| Crystal | Symmetry | System | Theory | Remark | Result |
|---|---|---|---|---|---|
| single Mn atom on freestanding graphene with a divacancy whose 4 edge carbons each bind a single H | - | - | rev-vdW-DF2 on r2SCAN+rVV10 geometries | the same calculation in r2SCAN+rVV10 missed its lab check | binding energy at the global-minimum site with respect to the free atom, positive if bound 0.60 eV; transition-state energy relative to the isolated atom, for passage through the sheet -0.19 eV; energy at the most stable site relative to an adatom on the pristine sheet -0.41 eV; transition-state energy for passing through the sheet, relative to an adatom on the pristine sheet 0.00 eV |
| 1H-WSe$_2$ monolayer, free-standing, with one top-side Se point vacancy and one Sn atom | - | - | rev-vdW-DF2 on r2SCAN+rVV10 geometries | the same calculation in r2SCAN+rVV10 missed its lab check | binding energy at the global-minimum site with respect to the free atom, positive if bound 3.08 eV; transition-state energy relative to the isolated atom, for passage through the sheet 3.16 eV; energy at the most stable site relative to an adatom on the pristine sheet -2.11 eV; transition-state energy for passing through the sheet, relative to an adatom on the pristine sheet 4.13 eV |
| copper | Fm$\bar{3}$m | Mo_Cu-B_i pair, 108-site supercell, 2.29 Å apart, sharing 3 host neighbours, B beside 6 Cu | DFT-r2SCAN | not checked against measurements; the lone B has another site of nearly the same energy | binding energy E$_b$ (positive values indicate an attractive interaction) 0.529 eV |
| copper dialuminide | I4/mcm | pair of nitrogen interstitials, θ phase structure, 96-site supercell, 4.37 Å apart, sharing no host neighbours, each N beside 4 Al | RPBE on rescaled r2SCAN geometries | not checked against measurements | binding energy E$_b$ (positive values indicate an attractive interaction) -0.032 eV |
| one K atom on free-standing graphene with a single C vacancy | - | - | RPBE on r2SCAN+rVV10 geometries | the same calculation in r2SCAN+rVV10 missed its lab check | binding energy at the global-minimum site with respect to the free atom, positive if bound 2.02 eV; transition-state energy relative to the isolated atom, for passage through the sheet 6.75 eV; energy at the most stable site relative to an adatom on the pristine sheet -1.13 eV; transition-state energy for passing through the sheet, relative to an adatom on the pristine sheet 7.63 eV |
| one Ga atom on free-standing graphene with a six-atom hole (one ring) whose 6 rim atoms are replaced by N | - | - | HSE06+rVV10 on r2SCAN+rVV10 geometries | the same calculation in r2SCAN+rVV10 missed its lab check | binding energy at the global-minimum site with respect to the free atom, positive if bound 3.63 eV; transition-state energy relative to the isolated atom, for passage through the sheet -3.60 eV; energy at the most stable site relative to an adatom on the pristine sheet -2.63 eV; transition-state energy for passing through the sheet, relative to an adatom on the pristine sheet -2.60 eV |
| In adatom on free-standing O-doped 1H-MoSe$_2$ monolayer (one upper-face Se replaced by O) | - | - | HSE06+rVV10 on r2SCAN+rVV10 geometries | the same calculation in r2SCAN+rVV10 missed its lab check | binding energy at the global-minimum site with respect to the free atom, positive if bound 1.90 eV; transition-state energy relative to the isolated atom, for passage through the sheet 2.90 eV; energy at the most stable site relative to an adatom on the pristine sheet -0.57 eV; transition-state energy for passing through the sheet, relative to an adatom on the pristine sheet 4.22 eV |
| one Pt atom on free-standing pristine monolayer 1T-ZrS2 | - | - | r2SCAN+rVV10 | this method missed its lab check | binding energy at the global-minimum site with respect to the free atom, positive if bound 4.98 eV; energy relative to bulk Pt at its deepest site 1.13 eV |
| one Cd atom on free-standing nanoporous graphene with a pore made by removing one carbon hexagon, its 6 rim atoms replaced by O | - | - | RPBE on r2SCAN+rVV10 geometries | the same calculation in r2SCAN+rVV10 missed its lab check | binding energy at the global-minimum site with respect to the free atom, positive if bound -0.14 eV; transition-state energy relative to the isolated atom, for passage through the sheet 1.29 eV; energy at the most stable site relative to an adatom on the pristine sheet 0.02 eV; transition-state energy for passing through the sheet, relative to an adatom on the pristine sheet 1.17 eV |
| lone Mo atom on a substrate-free pristine hexagonal bilayer SiO$_2$ membrane | - | - | HSE06+rVV10 on r2SCAN+rVV10 geometries | the same calculation in r2SCAN+rVV10 missed its lab check | binding energy at the global-minimum site with respect to the free atom, positive if bound 0.16 eV; transition-state energy relative to the isolated atom, for passage through the sheet 1.04 eV |
| Sb single atom + V_Se(top) in free-standing GaSe monolayer | - | - | RPBE on r2SCAN+rVV10 geometries | the same calculation in r2SCAN+rVV10 missed its lab check; may not be converged | binding energy at the global-minimum site with respect to the free atom, positive if bound 2.06 eV; transition-state energy relative to the isolated atom, for passage through the sheet 0.91 eV; energy at the most stable site relative to an adatom on the pristine sheet -2.16 eV; transition-state energy for passing through the sheet, relative to an adatom on the pristine sheet 0.81 eV |
| isolated In atom on defective free-standing ML 1T-HfSe$_2$ (one V_Se, upper Se sublayer) | - | - | RPBE on r2SCAN+rVV10 geometries | the same calculation in r2SCAN+rVV10 missed its lab check | binding energy at the global-minimum site with respect to the free atom, positive if bound 1.60 eV; transition-state energy relative to the isolated atom, for passage through the sheet 1.38 eV; energy at the most stable site relative to an adatom on the pristine sheet 0.10 eV; transition-state energy for passing through the sheet, relative to an adatom on the pristine sheet 3.08 eV |
| one iron atom on free-standing graphene with a double vacancy whose 4 edge atoms are replaced by nitrogen | - | - | HSE06+rVV10 on r2SCAN+rVV10 geometries | the same calculation in r2SCAN+rVV10 missed its lab check | binding energy at the global-minimum site with respect to the free atom, positive if bound 6.81 eV; energy at the most stable site relative to an adatom on the pristine sheet -6.67 eV |
| single Mg atom adsorbed on unsupported monolayer h-BN with an O-substituted B vacancy (3 rim sites occupied by O) | - | - | HSE06+rVV10 on r2SCAN+rVV10 geometries | the same calculation in r2SCAN+rVV10 missed its lab check | binding energy at the global-minimum site with respect to the free atom, positive if bound 0.19 eV; transition-state energy relative to the isolated atom, for passage through the sheet 2.72 eV; energy at the most stable site relative to an adatom on the pristine sheet -0.03 eV; transition-state energy for passing through the sheet, relative to an adatom on the pristine sheet 2.88 eV |
| single Ag adatom on suspended graphene with a six-atom vacancy formed by removing one hexagonal ring | - | - | rev-vdW-DF2 on r2SCAN+rVV10 geometries | the same calculation in r2SCAN+rVV10 missed its lab check | binding energy at the global-minimum site with respect to the free atom, positive if bound 4.90 eV; energy at the most stable site relative to an adatom on the pristine sheet -4.74 eV |
| one Sb atom on free-standing monolayer 1H-WS2 with two S vacancies, one in each face and as close as they can be | - | - | r2SCAN+rVV10 | this method missed its lab check; a lower state that displaces an atom of the sheet isn't counted | binding energy at the global-minimum site with respect to the free atom, positive if bound 2.65 eV; energy relative to bulk Sb at its deepest site 0.14 eV; energy at the most stable site relative to an adatom on the pristine sheet -2.42 eV |
| Fe adatom on a free-standing 1H-WS$_2$ monolayer with a V_S2 column vacancy (top and bottom S of the same column missing) | - | - | HSE06+rVV10 on r2SCAN+rVV10 geometries | the same calculation in r2SCAN+rVV10 missed its lab check | binding energy at the global-minimum site with respect to the free atom, positive if bound 2.84 eV; transition-state energy relative to the isolated atom, for passage through the sheet 1.03 eV; energy at the most stable site relative to an adatom on the pristine sheet -2.22 eV; transition-state energy for passing through the sheet, relative to an adatom on the pristine sheet 1.66 eV |
| one Mo atom on free-standing monolayer 1H-MoS2 with one Mo vacancy | - | - | RPBE on r2SCAN+rVV10 geometries | the same calculation in r2SCAN+rVV10 missed its lab check | binding energy at the global-minimum site with respect to the free atom, positive if bound 12.63 eV; energy at the most stable site relative to an adatom on the pristine sheet -11.81 eV |
| lone iridium atom on a free-standing one-layer 1H-MoS$_2$ membrane with a top-side S vacancy dimer | - | - | rev-vdW-DF2 on r2SCAN+rVV10 geometries | the same calculation in r2SCAN+rVV10 missed its lab check | binding energy at the global-minimum site with respect to the free atom, positive if bound 5.88 eV; energy at the most stable site relative to an adatom on the pristine sheet -2.43 eV |
| lone Sn atom on a substrate-free pristine hexagonal bilayer SiO$_2$ membrane | - | - | RPBE on r2SCAN+rVV10 geometries | the same calculation in r2SCAN+rVV10 missed its lab check | binding energy at the global-minimum site with respect to the free atom, positive if bound -0.09 eV; transition-state energy relative to the isolated atom, for passage through the sheet 2.48 eV |
| one Zn atom on suspended single-layer 1T-PtS$_2$ with a closest-spaced pair of V_S, one per face | - | - | rev-vdW-DF2 on r2SCAN+rVV10 geometries | the same calculation in r2SCAN+rVV10 missed its lab check; the empty opening is metastable | binding energy at the global-minimum site with respect to the free atom, positive if bound 1.41 eV; transition-state energy relative to the isolated atom, for passage through the sheet -0.14 eV; energy at the most stable site relative to an adatom on the pristine sheet -0.85 eV; transition-state energy for passing through the sheet, relative to an adatom on the pristine sheet 0.42 eV |
| Pd single atom + V_Se(top) in free-standing InSe monolayer | - | - | RPBE on r2SCAN+rVV10 geometries | the same calculation in r2SCAN+rVV10 missed its lab check | binding energy at the global-minimum site with respect to the free atom, positive if bound 3.87 eV; transition-state energy relative to the isolated atom, for passage through the sheet -1.68 eV |
| one Mo atom on free-standing monolayer 1H-MoSe2 with two Se vacancies, one in each face and as close as they can be | - | - | HSE06+rVV10 on r2SCAN+rVV10 geometries | the same calculation in r2SCAN+rVV10 missed its lab check | binding energy at the global-minimum site with respect to the free atom, positive if bound 4.03 eV; transition-state energy relative to the isolated atom, for passage through the sheet -2.41 eV; energy at the most stable site relative to an adatom on the pristine sheet -3.02 eV; transition-state energy for passing through the sheet, relative to an adatom on the pristine sheet -1.40 eV |
| aluminum | Fm$\bar{3}$m | Cu_Al-O_i pair, 108-site supercell, 4.43 Å apart, sharing 1 host neighbour, O beside 4 Al | RPBE on rescaled r2SCAN geometries | not checked against measurements; takes r2SCAN's k-mesh correction, which is too large for this functional; may not be converged with the k-mesh | binding energy E$_b$ (positive values indicate an attractive interaction) 0.027 eV |